{"compound": "Ti-Co-Pt compound TiCoPt", "space_group": "Cmcm", "system": "compare: mixture", "method": "PBEsol against the same mixture relaxed again", "formation energy with respect to competing phases (PBEsol) [meV atom⁻¹]": -35}
{"compound": "K3OBr", "space_group": "Pm-3m", "system": "compare: mixture", "method": "PBEsol against the same mixture relaxed again", "formation energy with respect to competing phases (PBEsol) [meV atom⁻¹]": 0.0}
{"compound": "Nb-Rh-Be compound NbRh6Be5", "space_group": "Immm", "system": "compare: mixture", "method": "PBEsol against the same mixture relaxed again", "formation energy with respect to competing phases (PBEsol) [meV atom⁻¹]": 1}
{"compound": "Cr-Al compound CrAl3", "space_group": "I4/mmm", "system": "compare: mixture", "method": "PBEsol against the same mixture relaxed again", "formation energy with respect to competing phases (PBEsol) [meV atom⁻¹]": -64}
{"compound": "Ti2SiN", "space_group": "P6_3/mmc", "system": "compare: mixture", "method": "PBEsol against the same mixture relaxed again", "formation energy with respect to competing phases (PBEsol) [meV atom⁻¹]": 16}
{"compound": "hafnium tantalum carbide (HfTaC2)", "space_group": "R-3m", "system": "compare: mixture", "method": "PBEsol against the same mixture relaxed again", "formation energy with respect to competing phases (PBEsol) [meV atom⁻¹]": -14}